crystal; case; theory; remark; result
rock salt GaN with Mg on 12.5% of the cation sites and Zr on 12.5% of the cation sites; stress-free, one quasi-random Ga36Mg6Zr6N48 cell; r²SCAN; the same calculation in r2SCAN+rVV10 missed its lab check; energy above the wurtzite phase 553.0 meV per formula unit
Ge (germanium); Li_{i}; r²SCAN; -; Bader charge on Li for defect charge state q = +1 0.87 e
gas-phase dissociation SeMe⁺ → Se⁺ + CH3; -; ωB97M-V//ωB97X-D3(BJ); not checked against measurements; dissociation energy at 0 K 3.56 eV
Cl on O's site in amorphous In-Ga-Zn oxide (In:Ga:Zn = 2:1:1); at an O site originally bonded to Ga at 1.84 Å, Zn at 1.86 Å, In at 2.14 Å; r²SCAN; "a learned potential made the glass; not checked against measurements; one site in one model; includes a lasting rearrangement of the glass"; "O vacancy filling energy relative to ½Cl2 (q = 0 empty, q = +1 filled, E_F at the CBM, negative if exothermic) -2.73 eV; O vacancy filling energy relative to ½Cl2 (q = +2 empty, q = +1 filled, E_F at the CBM, negative if exothermic) -1.82 eV"
CH2NCH2 adsorbed on Mo/N-terminated β-Mo2N(001); -; rev-vdW-DF2; "this method missed its lab check; the program warned about an electronic state"; formation energy relative to CH4(g), NH3(g) and H2(g) 0.93 eV
the gas-phase dissociative electron attachment e⁻ + GeOF2 → GeOF⁻ + F; -; PBE0-D3(BJ)//ωB97X-D3(BJ); not checked against measurements; 0 K thermochemical threshold energy 1.16 eV
zinc blende SiGe; C_{Si}–V_{Si} center, alloy with ordered site occupancy, spin-only moment 1 μ_B at charge state -1, 0 μ_B at charge state -2; HISS; "the spin is unsure; the same atoms are lower as another defect; a lower electronic state was found; such values missed their lab check"; "Franck–Condon energy E_FC in final charge state -1, from the ground-state geometry of initial charge state -2 0.21 eV; Huang–Rhys factor in charge state -1, starting from the geometry of charge state -2 19; 1D effective phonon energy ħΩ, charge -1, -1/-2 CCD 11 meV; Franck–Condon energy E_FC in final charge state -2, from the ground-state geometry of initial charge state -1 0.27 eV; Huang–Rhys factor in charge state -2, starting from the geometry of charge state -1 21; 1D effective phonon energy ħΩ, charge -2, -1/-2 CCD 13 meV"
the aqueous cleavage of the Si-O bond of Si(OH)3-OC2H5 (a cluster model of deposited SiO2) by acid hydrolysis with H3O⁺; 3 further explicit waters, etchant at 1 mol/L, associative path; LC-ωPBE-D3(BJ)/SMD//B3LYP-D4; "this method missed its lab check; the change with temperature is unreliable; probably too high, as the hydronium must stay beside the bond"; "common logarithm of the transition-state theory (TST) rate per bond per second in 1 molar etchant at 80 °C 0.7; common logarithm of the transition-state theory (TST) rate per bond per second in 1 molar etchant at 160 °C 1.0"
amorphous Al2O3 with 7.2 OH per nm²; reaction AsH3 → AsH2* + H* (with the H going to the surface's O), 1.11 nm² cell, gas at 10 Pa; transition-state theory on optB88-vdW//r²SCAN+rVV10; "r2SCAN+rVV10 missed its lab check on sticking probabilities; a lower path may exist; one patch of a glass that a learned potential made; the product can fall back, so it assumes a further step that takes 1 s; the slab has a lower form"; "log10 of the net rate per site in s⁻¹ at 150 °C, for this reaction in the absence of competing ones -12.9; log10 of the net rate per site in s⁻¹ at 250 °C, for this reaction in the absence of competing ones -12.6; log10 of the net rate per site in s⁻¹ at 350 °C, for this reaction in the absence of competing ones -12.3; log10 of the net rate per site in s⁻¹ at 450 °C, for this reaction in the absence of competing ones -12.1"
wurtzite AlN alloyed with Gd at 8.33% of the cation sites; (0001) epitaxial film, +3% biaxial strain, alloy modeled by one Al44Gd4N48 SQS; r²SCAN+rVV10; -; "mass density 3.789 g/cm^3; effective polar phonon frequency perpendicular to c 584 1/cm; effective frequency of polar phonons polarised along c 531 1/cm"
gaseous Ta(NMe2)2; name: bis(dimethylamido)tantalum; binary-encounter-Bethe (BEB) theory on Hartree-Fock orbitals with an ωB97M-V threshold; "not checked against measurements; Hartree-Fock's electronic state may differ from DFT's"; "maximum total ionisation cross section by electron impact 21.3 Å²; energy of the electron-impact ionisation cross-section maximum 70 eV"
gas-phase dissociative ionization e⁻ + Ru(chd)(CO) → Ru(CO) + chd⁺ + 2 e⁻; chd: 1,3-cyclohexadiene; B2GP-PLYP-D3(BJ)//ωB97X-D3(BJ); not checked against measurements; 0 K thermochemical threshold energy 10.97 eV
aqueous [Ga(C2H8N2)2(H2O)2]³⁺; "octahedral, singlet, ligand bound by 4 amine N; ligand, in any protonation state: ethylenediamine"; ωB97M-V/SMD//B3LYP-D4 with 12 explicit outer waters; -; summed IAO partial charge of the outer waters 0.49 e
an isolated pair of neutral Sr and Sn atoms; lowest electronic state found, relative to the separate atoms; scalar-relativistic ωB97M-V; not checked against measurements; "potential energy of interaction with the atoms 1.3 Å apart 73.29 eV; potential energy of interaction with the atoms 1.4 Å apart 50.91 eV; potential energy of interaction with the atoms 1.5 Å apart 35.45 eV; potential energy of interaction with the atoms 1.6 Å apart 24.75 eV; potential energy of interaction with the atoms 1.8 Å apart 12.18 eV; potential energy of interaction with the atoms 2 Å apart 6.072 eV"
amorphous InGaZnO_x (In/Ga/Zn molar ratio 1/1/4); "Zn atom (bonded to 4 O; 2.45 Å from the defect) at interstitial H (charge -1; as H on metal; nearest metals Zn at 1.7 Å, In at 2.0 Å, Zn at 2.4 Å, Zn at 3.1 Å and Ga at 3.3 Å)"; HSE06 on r²SCAN geometries; "such values missed their lab check; a learned potential made the glass; usually not the lowest form at this charge"; C_Q(⁶⁷Zn) -29.3 MHz
Ti(HN(CH3)2)(NH) on the mixed N/Ti termination of TiN(100); -; rev-vdW-DF2; this method missed its lab check; formation energy ΔE_f with respect to solid titanium and gaseous CH4, NH3 and H2 1.12 eV